compound  space group  case  method  result
Mg2HfZrN4  #10  +3.6% (010) biaxial strain, out-of-plane dimension fixed  AM05  calculated E_g 1.0 eV
YSc5C4  #12  -  r2SCAN  atomic volume 17 Å³/atom
Sr2HfSnO6  #12  -  HSE06  calculated E_g (direct) 5.970 eV
TaTiCN  Pmm2  -  HSE06  calculated E_g 0.0 eV